compound; space group; theory; result
cubic Ta6SnSb; Pm-3; r2SCAN meta-GGA; "5d orbital population per Ta atom (occupied states) 4.1; mean energy of the filled tantalum 5d states measured from the Fermi level -1.94 eV; 5s orbital population per Sn atom (occupied states) 1.2; mean energy of the filled tin 5s states measured from the Fermi level -8.71 eV; 5p orbital population per Sn atom (occupied states) 3.0; mean energy of the filled tin 5p states measured from the Fermi level -3.59 eV"
tetragonal CuCrSbO6; P4_2nm; r2SCAN+U; "3d orbital population per Cu atom (occupied states) 8.9; occupied Cu 3d band centre relative to the VBM -5.25 eV; 3d orbital population per Cr atom (occupied states) 3.9; occupied Cr 3d band centre relative to the VBM -3.30 eV; 5s orbital population per Sb atom (occupied states) 0.7; occupied Sb 5s band centre relative to the VBM -8.61 eV"
orthorhombic Rb5SiAs3; Pnma; r2SCAN+rVV10; "4p orbital population per Rb atom (occupied states) 6.0; occupied Rb 4p band centre relative to the VBM -12.30 eV; 3p orbital population per Si atom (occupied states) 2.6; 4s orbital population per As atom (occupied states) 1.7; occupied As 4s band centre relative to the VBM -9.61 eV; 4p orbital population per As atom (occupied states) 4.4"
hexagonal Zr6PtBi2; P-62m; r2SCAN meta-GGA; "6p orbital population per Bi atom (occupied states) 3.6; mean energy of the filled bismuth 6p states measured from the Fermi level -3.56 eV"
Na3PaSn2Te6; C2/m; r2SCAN+rVV10; "6d orbital population per Pa atom (occupied states) 2.9; 5f orbital population per Pa atom (occupied states) 1.7; occupied Pa 5f band centre relative to the VBM -1.19 eV; 5s orbital population per Sn atom (occupied states) 1.9; occupied Sn 5s band centre relative to the VBM -5.56 eV; 5p orbital population per Sn atom (occupied states) 1.9"
tetragonal CrNiPt2; P4/mmm; r2SCAN meta-GGA; "3d orbital population per Cr atom (occupied states) 5.0; mean energy of the filled chromium 3d states measured from the Fermi level -1.98 eV; 3d orbital population per Ni atom (occupied states) 8.8; mean energy of the filled nickel 3d states measured from the Fermi level -1.81 eV; 5d orbital population per Pt atom (occupied states) 8.9; mean energy of the filled platinum 5d states measured from the Fermi level -3.88 eV"
Zr5Ge2Sb; I4/mcm; r2SCAN meta-GGA; "4d orbital population per Zr atom (occupied states) 3.2; mean energy of the filled zirconium 4d states measured from the Fermi level -1.58 eV; 4s orbital population per Ge atom (occupied states) 1.3; mean energy of the filled germanium 4s states measured from the Fermi level -8.86 eV; 4p orbital population per Ge atom (occupied states) 3.0; mean energy of the filled germanium 4p states measured from the Fermi level -2.82 eV"
monoclinic Ca6(Te2O6)(TeO3)2Br4; C2/m; r2SCAN meta-GGA; "5s orbital population per Te atom (occupied states) 1.3; occupied Te 5s band centre relative to the VBM -8.00 eV; 5p orbital population per Te atom (occupied states) 2.0; occupied Te 5p band centre relative to the VBM -4.00 eV; 4p orbital population per Br atom (occupied states) 5.7; occupied Br 4p band centre relative to the VBM -1.21 eV"
tetragonal Fe3Ni; I4/mmm; r2SCAN meta-GGA; "3d orbital population per Fe atom (occupied states) 6.7; mean energy of the filled iron 3d states measured from the Fermi level -2.88 eV; 3d orbital population per Ni atom (occupied states) 8.8; mean energy of the filled nickel 3d states measured from the Fermi level -2.45 eV"
monoclinic Na2CaUCl8; P2/m; r2SCAN+U; "6d orbital population per U atom (occupied states) 2.1; 5f orbital population per U atom (occupied states) 2.7; occupied U 5f band centre relative to the VBM -0.77 eV; 3p orbital population per Cl atom (occupied states) 5.5; occupied Cl 3p band centre relative to the VBM -2.06 eV"
monoclinic Ba2SrTcO6; P2_1/c; r2SCAN meta-GGA; "5p orbital population per Ba atom (occupied states) 5.9; mean energy of the filled barium 5p states measured from the Fermi level -12.48 eV; 4d orbital population per Tc atom (occupied states) 4.3; mean energy of the filled technetium 4d states measured from the Fermi level -5.56 eV; 2p orbital population per O atom (occupied states) 5.0; mean energy of the filled oxygen 2p states measured from the Fermi level -3.38 eV"
monoclinic Ba2Mg3Ge4; C2/m; r2SCAN meta-GGA; "5p orbital population per Ba atom (occupied states) 6.0; mean energy of the filled barium 5p states measured from the Fermi level -14.01 eV; 4s orbital population per Ge atom (occupied states) 1.6; mean energy of the filled germanium 4s states measured from the Fermi level -8.65 eV; 4p orbital population per Ge atom (occupied states) 3.8; mean energy of the filled germanium 4p states measured from the Fermi level -2.59 eV"